Computed values

When Dy4RhCd (F-43m) is calculated with DFT (r2SCAN), the absorption of a small sphere in water (400 to 700 nm) is 15 μm²/μm³ and the absorption of a small sphere in water (700 to 1350 nm) is 5.8 μm²/μm³.